[SevenNet-0 (machine-learned potential)] Sc2MoSi2 (P4/mbm) (remark: without LO-TO splitting): highest-frequency Γ mode without LO–TO splitting = 384 1/cm
[HSE12] Cu8Si (No. 139), (100)-oriented surface, thickness t = 11.3 Å: work function = 4.2 eV
[HSE06 hybrid DFT] Ti5Ga3 (No. 15), V_Ti⁰ defect (6-fold site), supercell size: 32 atoms: D(E) averaged from about 0.4 eV below to about 0.4 eV above EF = 0.411 states/eV per atom, spin polarization near the Fermi level = 2.38 %, cell spin magnetic moment = 17.25 μ_B, largest single-site spin moment (m_max) = 0.889 μ_B
[WC] LaRh2Zn5 (No. 71), Ga_Zn defect (9-fold site), 1-in-20 replacement: D(E) averaged from about 0.4 eV below to about 0.4 eV above EF = 0.477 states/eV per atom
[r2SCAN meta-GGA] Y3AlN (No. 63), (110)-oriented surface, thickness t = 6.8 Å: surface energy σ = 1.1 J m⁻²
[MS-PBEl] TiPdZnAl (No. 216), (110)-oriented surface, thickness t = 6.5 Å: D(E) averaged from about 0.2 eV below to about 0.2 eV above EF = 0.663 states/eV per atom
[HSE06 hybrid DFT] CsLiCu2Br4 (No. 23), (100)-oriented surface, thickness t = 9.8 Å: nearest-neighbor distance averaged over all atoms = 2.456 Å, extent of the slab's atomic coordinates along the surface normal = 10.27 Å, separation of the closest pair of atoms = 2.228 Å
[DFT (PBEsol)] MgCdHgS3 (Imm2), (010) surface, 10.3 Å film: CBM depth below vacuum = 4.4 eV
[r²SCAN+D3(BJ)] Ga7AlAs8 (No. 146), Si_Ga defect (site 3 of 3), 1-in-14 replacement: computed energy gap between occupied and unoccupied states = 0.000 eV
[DFT (PBEsol)] YScTe4 (No. 15): D(E) averaged from about 0.4 eV below to about 0.4 eV above EF = 0.378 states/eV per atom, formation energy referenced to the Immm phases of ScTe2 and YTe2 = 11.30 meV atom⁻¹
[r2SCAN meta-GGA] SrPdAgGe2 (No. 119), Sb_Ge defect, 1-in-10 replacement: substitution energy E_sub = -0.4 eV
[r2SCAN meta-GGA] Ru3Co5Si8 (No. 146), Pt_Co defect (next to 7 Si), 1-in-10 replacement (remark: doubtful: the average over energy may be far from the value at the Fermi level itself, and can even change the other way): D(E) averaged from about 0.4 eV below to about 0.4 eV above EF = 0.332 states/eV per atom
[DFT (PBEsol)] Ag3VS3Se (R3m): cell volume per atom = 26 Å^3/atom
[HSEsol] Li8Be4SnGe3 (No. 215): average electron effective mass = 0.30 mₑ
[r²SCAN+SOC] RuCuCo2Al4 (No. 139), Cu_Ru⁰ defect, supercell size: 32 atoms: D(E) averaged from about 0.4 eV below to about 0.4 eV above EF = 0.365 states/eV per atom
[r2SCAN meta-GGA] TiMnTe4 (No. 164), P_Te defect (next to 3 Ti), 1-in-16 replacement: D(E) averaged from about 0.4 eV below to about 0.4 eV above EF = 0.387 states/eV per atom, spin polarization near the Fermi level = 38.15 %, cell spin magnetic moment = 11.79 μ_B, largest single-site spin moment (m_max) = 3.666 μ_B